Computed values

| compound | space group | system | functional | remark | result | observed |
|---|---|---|---|---|---|---|
| rhombohedral magnesium chromium oxide MgCrO3 | R-3, #148 | Bi_Cr, 1 of 8 replaced | PBEsol | - | density of states within about 0.4 eV of the Fermi level 0.444 states/eV per atom; spin polarisation near the Fermi level 96.95 %; net spin moment of the cell 15 μB; largest spin moment on one atom 1.851 μB | - |
| ZrV2O7 | Pa-3 | W substituting for Zr, 1 in 4 | AK13 | doubtful: the moment doesn't fit the electron count, so bands are partly filled on this k-mesh | net spin moment of the cell 0.500 μB; largest spin moment on one atom 0.201 μB | - |
| Fe5Co3 | I4/mmm | (100) surface, 4.0 Å film | HSE06 | doubtful: it includes the strain energy of another functional's geometry | surface energy 2.4 J/m² | - |
| Heusler TiCu2Al | - | Ta_Ti, 1 of 8 replaced | r2SCAN+rVV10 | - | density of states within about 0.4 eV of the Fermi level 0.415 states/eV per atom | - |
| monoclinic In2Al6As6BiSb | Cm, #8 | - | PBEsol | - | energy of formation -0.2 eV per atom | - |
| triclinic NbSeO5 | P1, #1 | V_O (q = 0) (site 5 of 10), periodic cell with 28 atoms | DD-RSH-CAM | - | theoretical widest gap near the Fermi level 5.459 eV; theoretical gap between filled and empty levels 5.459 eV | - |
| tetragonal CaNiSiGe2 | I4mm, #107 | (100) facet, 4.2 Å thick film | LDA | - | work function 4.2 eV | - |
| orthorhombic titanium niobium silicide TiNb2Si6 | C222, #21 | In_Si (next to 4 Nb, 9 Si and 1 Ti), 1 of 24 replaced | r²SCAN | - | substitution energy 1.7 eV | - |
| monoclinic lanthanum chromium oxide La2CrO6 | C2/c, #15 | (001) facet, 8.0 Å thick film | r2SCAN+rVV10 | - | surface energy 0.9 J/m² | - |
| rhombohedral Hf2Ti2CN3 | R3m, #160 | - | PBEsol | - | density of states within about 0.4 eV of the Fermi level 0.318 states/eV per atom | - |
| tetragonal Mg3HfNi4 intermetallic | P4/mmm, #123 | (110) facet, 10.9 Å thick film | PBEsol | - | theoretical band gap 0.0 eV | - |
| orthorhombic ordered Hg0.25Zn0.75S0.25Te0.75 | Amm2, #38 | - | SevenNet-0 (machine-learned potential) | - | energy of formation -0.4 eV per atom | - |
| orthorhombic titanium sulfide Ti3S | Cmcm, #63 | (110) facet, 9.4 Å thick film | HSE06 | - | theoretical band gap 0.0 eV | bulk Ti3S (phase not stated): band gap 0 eV (metallic, no gap) |
| Rh2Pt | P-3m1 | - | TM | - | energy of formation 0.0 eV per atom | - |
| Si2PN | P2/m | - | r2SCAN0 | - | onset of strong absorption (10 per μm) 3.023 eV; reflectance at 589 nm 23.92 %; refractive index at 589 nm 2.914; extinction coefficient at 589 nm 0.040; refractive index at 193 nm 2.726; extinction coefficient at 193 nm 1.476 | - |
| monoclinic PbGe2Se2Te | Cm, #8 | - | PBEsol | - | lattice constant a 7.253 Å; lattice constant b 4.121 Å; lattice constant c 10.22 Å; density 6.934 g/cm³; mean distance to the nearest neighbour 2.750 Å; mean distance from Pb to its 6 nearest neighbours 3.116 Å | - |